formula	symmetry	case	functional	result
trigonal Sn₃Zn₆Sr₂	P31m	neutral Sr-on-Sn antisite, calculated in a cell of 33 atoms	optB88-vdW	D(E) averaged from about 0.4 eV below to about 0.4 eV above E_F 0.292 states/eV per atom
rhombohedral Fe₂₅Al₂	R3̄m	dopants far apart	HSE12s	D(E) averaged from about 0.4 eV below to about 0.4 eV above E_F 0.440 states/eV per atom; spin polarization near E_F -65.84 %; total spin magnetic moment of the cell 76.69 μB; largest atomic spin magnetic moment 3.285 μB
cubic Al₁₆Ni₇Ti₆	Fm3̄m	neutral Ni vacancy defect (site 1 of 2), calculated in a cell of 29 atoms	r²SCAN+rVV10	D(E) averaged from about 0.4 eV below to about 0.4 eV above E_F 0.450 states/eV per atom
monoclinic Al₈Pd₄Sr	C2/m	Au incorporated on the Pd sublattice, 1 in every 8 substituted	optB88-vdW	D(E) averaged from about 0.4 eV below to about 0.4 eV above E_F 0.272 states/eV per atom
monoclinic CuCo₂VZr₂	C2/m	-	HSE12s	D(E) averaged from about 0.4 eV below to about 0.4 eV above E_F 0.547 states/eV per atom; Voigt–Reuss–Hill shear modulus 74.04 GPa; E_VRH 191.8 GPa; ν (Hill average) 0.295; longitudinal sound speed in the polycrystalline material 5.679 km s⁻¹; isotropic aggregate V_S 3.062 km s⁻¹
trigonal GaCuLa	P31m	Pd incorporated on the Cu sublattice (next to 3 Ga and 6 La), 1 in every 18 substituted	HSE06	D(E) averaged from about 0.4 eV below to about 0.4 eV above E_F 0.465 states/eV per atom
tetragonal Al₃Au₄La₂Si	P4̄m2	Zn incorporated on the Au sublattice (site 1 of 3), 1 in every 16 substituted	HLE17	D(E) averaged from about 0.4 eV below to about 0.4 eV above E_F 0.933 states/eV per atom
tetragonal TiZr₂C₃	I4/mmm	neutral H in an interstitial position, calculated in a cell of 30 atoms	HSE06	D(E) averaged from about 0.4 eV below to about 0.4 eV above E_F 0.119 states/eV per atom